{"formula": "amorphous SiO2 with 4.1 OH per nm²", "case": "band of the Si-O stretch of OH bonded to Si (the higher in wavenumber of 2 such; one mode per cell) at the reacting site before the step O-H* + O-HfI3* → (O)2HfI2* + HI (earlier: HfI4 binds at O-H and loses I as HI), 1.5 nm² cell", "xc": "DFT (PBEsol)", "remark": "not checked against measurements; one small patch, and a learned potential made the glass", "IR band intensity per simulation cell (electric field along the surface normal) [km/mol]": 5.1}
{"formula": "amorphous HfO2 with 6.7 OH per nm², then modified (OH replaced by F: 6.7 per nm²)", "case": "recoil ejection of HfF from the surface, kick along the outward normal to the group HfF as a whole, which has 2 Hf-O and 3 Hf-F bonds to the surface and whose Hf lies 1.90 Å below the highest atom, 1.19 nm² cell at 0 K", "xc": "r2SCAN meta-GGA", "remark": "not checked against measurements; a learned potential made the glass", "ΔE for removal of neutral HfF to infinity (all atoms frozen) [eV]": 20.04}